We ran rVV10 on InB2N2Sb in Cm, No. 8 and found that its average distance from the In site to its 2 nearest neighbors is 2.492 angstrom.